First-principles data

## TaVSi₆C₈ in Pm, No. 6
DFT-PBEsol results
net magnetic moment μ: 0.05 Bohr magnetons per atom

## Cs₂PuCl₆ in P3̄m1, No. 164
DFT-HSE06 results
net magnetic moment μ: 0.44 Bohr magnetons per atom